LiBiCl2Br2 in Cmmm, sheet, 2 layers by PBEsol+D3(BJ) => electron affinity 4.02 eV
In2Ga4Se3S3 in Cm, sheet, 2 layers by HSE06@PBE (remark: doubtful) => electron affinity 4.00 eV
Ga4AlP2As3 in I-4m2, (100) surface, 3.9-Å-thick slab by GGA-PBE => electron affinity 3.72 eV
Na2BrCl in P4/mmm, (110) surface, 11.5-Å-thick slab by PBE0@PBE => electron affinity 1.28 eV
RbCuTe in P4/nmm, (100) surface, 11.8 Å film by r²SCAN => electron affinity 1.94 eV
Al2SeS in R3m, sheet, 3 layers by PBE0@PBE (remark: doubtful) => electron affinity 3.50 eV
Si3C2Ge in Imm2, (100) surface, 8.0-Å-thick slab by GGA-PBEsol => electron affinity 5.00 eV
SnGeSeTe in P4mm, (110) surface, 8.9-Å-thick slab by GGA-PBE => electron affinity 3.96 eV
V2Cl3Br3, substitutional S impurity at the Cl site in a sheet, 16.7% S doping by r²SCAN (remark: doubtful: the cells may differ in a second way, such as a distortion that only some of them made, so their differences needn't come from the stated change) => electron affinity 6.20 eV
CaMg2Sb2 in P-3m1, (0001) surface, 14.9-Å-thick slab by HSE06@PBE => electron affinity 2.33 eV
NaLiO8Cl2 in Amm2, (010) surface, 6.8-Å-thick slab by GGA-PBE => electron affinity 2.31 eV
tetradymite-type Sb2SeTe2, 2D form, 3 monolayers by HSE => electron affinity 4.32 eV
In2SeS in P-3m1, sheet, 2 layers by PBE+D3 => electron affinity 4.80 eV
NaSrAs in P-62m, (10-10) surface, 13.5-Å-thick slab by PBE0@PBE => electron affinity 1.87 eV
IrCoGeSi in P21, (100) surface, 4.6-Å-thick slab by r²SCAN => electron affinity 4.82 eV
Cd2HgSeTe2 in P3m1, (11-20) surface, 4.5 Å film by GGA-PBEsol => electron affinity 3.65 eV
α-LiAlO2 in R-3m, (11-20) surface, 8.4-Å-thick slab by PBE+D3(BJ) => electron affinity 2.23 eV
MoSBr in F-43m, (001) surface, 15.1 Å film by GGA-PBE => electron affinity 4.42 eV
BaCa2Sb2 in P-3m1, (11-20) surface, 5.1-Å-thick slab by LDA => electron affinity 2.62 eV
AgReO4 in I41/a, (001) surface, 5.8 Å film by BLYP => electron affinity 4.97 eV
CsLiBr2 in P4/nmm, (100) surface, 13.1-Å-thick slab by GGA-PBE => electron affinity 1.74 eV
CdIn4As4S in R3m, (11-20) surface, 4.3 Å film by PBE+D3(BJ) => electron affinity 3.66 eV
HfO2 in Pca21, (100) surface, 10.4 Å film by GGA-PBEsol => electron affinity 3.09 eV [experimental value: HfO2 (phase not stated): electron affinity 2.7 eV]
Nb2O5 in Pmmn, (010) surface, 19.3-Å-thick slab by GGA-PBE => electron affinity 4.60 eV [experimental value: Nb2O5 (phase not stated): electron affinity 4.25 eV]
Janus SnSSe in P3m1, 2D form, 5 monolayers by PBE+D3(BJ) (remark: doubtful) => electron affinity 6.07 eV
rock-salt LiCl, (110) surface, 19.7-Å-thick slab by r²SCAN => electron affinity 1.09 eV
Ge2Si in Cmcm, (001) surface, 16.4-Å-thick slab passivated with hydrogen by GGA-PBE => electron affinity 4.02 eV
H5As3O10 in P-1, 2D form, 2 monolayers by r2SCAN+D4 => electron affinity 4.03 eV
moganite (SiO2) in C2/c, (001) surface, 13.7-Å-thick slab by r²SCAN => electron affinity 4.38 eV [experimental value: SiO2 (phase not stated): electron affinity 0.9 eV]
clausthalite (PbSe), (001) surface, 15.4-Å-thick slab by WC => electron affinity 3.88 eV [experimental value: PbSe (Fm-3m): electron affinity 4.2 eV]
Ga2InSb3 in P3m1, (11-20) surface, 4.4-Å-thick slab by GGA-PBEsol => electron affinity 3.86 eV
SnSiS2Se2 in Pm, 2D form, 1L nanosheet by revPBE+D3(BJ) (remark: doubtful) => electron affinity 5.34 eV